Calculated properties

## ceria (CeO2) in Fm-3m
revPBE results
electronic part of the relative permittivity (εel): 7.94
experiment: electronic permittivity 5.31 (fluorite)